HSEsol gives the Zr2Ta3Ge4(010) surface in P2_1/c (film thickness 3.5 Å) (remark: doubtful: it includes the strain energy of another functional's geometry) a γ_surf of 2.47 J/m^2.

LDA gives the Li2PbGeS3Se(010) surface in Cm (film thickness 9.2 Å) (remark: doubtful: it includes the strain energy of another functional's geometry) a γ_surf of 0.55 J/m^2.

N12 gives the InAl3Sb4(11-20) surface in R3m (film thickness 8.8 Å) (remark: doubtful: it includes the strain energy of another functional's geometry) a γ_surf of 0.47 J/m^2.

HSE gives the (010) surface of Sc6GeSe2S3 in C2/m (16.8 Å film) (remark: doubtful: it includes the strain energy of another functional's geometry) a γ_surf of 0.88 J/m^2.

HSE gives the VMoRu(100) surface in P4/nmm (film thickness 12.1 Å) (remark: doubtful: it includes the strain energy of another functional's geometry) a γ_surf of 3.18 J/m^2.

AM05 gives the (110) surface of TaNb2Mn3 in P4/mmm (8.6 Å film) (remark: doubtful: it includes the strain energy of another functional's geometry) a γ_surf of 3.24 J/m^2.

optB88-vdW predicts that the NaCaP(110) surface in F-43m (film thickness 9.5 Å) (remark: doubtful: it includes the strain energy of another functional's geometry) has a γ_surf of 0.73 J/m^2.

PET-OMat-S (machine-learned potential) predicts that the BaIn(010) surface in Cmcm (film thickness 6.2 Å) has a γ_surf of 0.23 J/m^2.

HSE gives the CaAu2AgAl2(10-10) surface in P-3m1 (film thickness 7.7 Å) (remark: doubtful: it includes the strain energy of another functional's geometry) a γ_surf of 1.24 J/m^2.

WC gives the HgGeSe(11-20) surface in P3m1 (film thickness 7.9 Å) (remark: doubtful: it includes the strain energy of another functional's geometry) a γ_surf of 0.27 J/m^2.

GAM gives the SrPdIn(10-10) surface in P-62m (film thickness 6.5 Å) (remark: doubtful: it includes the strain energy of another functional's geometry) a γ_surf of 0.58 J/m^2.

SOGGA predicts that the CdZn4Se4Te(11-20) surface in R3m (film thickness 4.1 Å) (remark: doubtful: it includes the strain energy of another functional's geometry) has a γ_surf of 0.26 J/m^2.

LDA predicts that the (110) surface of MnPtCuAl in F-43m (10.6 Å film) (remark: doubtful: it includes the strain energy of another functional's geometry) has a γ_surf of 1.82 J/m^2.

GGA-PBEsol gives the (001) surface of MoCo5Pt6 in Immm (11.3 Å film) a γ_surf of 2.53 J/m^2.

vdW-DF3-opt2 gives the Au3Sn4(100) surface in C2/m (film thickness 7.5 Å) (remark: doubtful: it includes the strain energy of another functional's geometry) a γ_surf of 0.85 J/m^2.

MS-B86bl predicts that the Ti2PdSi2(100) surface in P4/mbm (film thickness 9.3 Å) (remark: doubtful: it includes the strain energy of another functional's geometry) has a γ_surf of 2.13 J/m^2.

PBEsol+U predicts that the CmCl3(0001) surface in P6_3/m (film thickness 10.3 Å) has a γ_surf of 0.41 J/m^2.

GGA-PBEsol gives the Mo2Co3Si4(010) surface in Imm2 (film thickness 11.6 Å) a γ_surf of 2.54 J/m^2.

r2SCAN+rVV10 gives the (110) surface of TaIr in I41/amd (9.6 Å film) a γ_surf of 3.28 J/m^2.

LDA gives the (010) surface of BaCu2Te2 in Pnma (6.6 Å film) (remark: doubtful: it includes the strain energy of another functional's geometry) a γ_surf of 0.69 J/m^2.

HSE predicts that the (110) surface of NaTaN2 in I-42d (3.8 Å film) has a γ_surf of 1.91 J/m^2.

HSE predicts that the Sr2ZnSb2(100) surface in Cmc2_1 (film thickness 4.6 Å) has a γ_surf of 0.60 J/m^2.

r2SCAN+D3(BJ) gives the NbRh(101) surface in P4/mmm (film thickness 6.8 Å) a γ_surf of 2.92 J/m^2.

GGA-PBEsol gives the LaHfRh2(110) surface in P4/mmm (film thickness 6.9 Å) a γ_surf of 1.29 J/m^2.

r²SCAN predicts that the (100) surface of Cs2IrFCl5 in I4mm (3.6 Å film) has a γ_surf of 0.15 J/m^2.

r²SCAN gives the Ni4GeSi(100) surface in Pmn2_1 (film thickness 5.6 Å) (remark: doubtful: it includes the strain energy of another functional's geometry) a γ_surf of 1.94 J/m^2.

BEEF-vdW gives the Zr2ZnAl(010) surface in Amm2 (film thickness 5.0 Å) (remark: doubtful: it includes the strain energy of another functional's geometry) a γ_surf of 1.75 J/m^2.

PET-OMat-S (machine-learned potential) gives the In5PAs2Sb2(100) surface in Imm2 (film thickness 6.6 Å) a γ_surf of 0.43 J/m^2.

HISS predicts that the Cu3Si2(10-11) surface in R-3m (film thickness 9.3 Å) (remark: doubtful: it includes the strain energy of another functional's geometry) has a γ_surf of 1.15 J/m^2.

LDA gives the RbMgBi(100) surface in P4/nmm (film thickness 7.4 Å) (remark: doubtful: it includes the strain energy of another functional's geometry) a γ_surf of 0.48 J/m^2.

HSEsol predicts that the Cs2GeI4(100) surface in I4/mmm (film thickness 11.6 Å) (remark: doubtful: it includes the strain energy of another functional's geometry) has a γ_surf of 0.11 J/m^2.

HSE predicts that the Ca2Au2AsSb(11-20) surface in P3m1 (film thickness 4.5 Å) (remark: doubtful: it includes the strain energy of another functional's geometry) has a γ_surf of 0.72 J/m^2.